Calculated properties

r2SCAN run on Au₅Mg₆Ni in Cmmm, no. 65 finished: interband ε2 (3 eV) = 4.2, interband ε2 (5 eV) = 2.6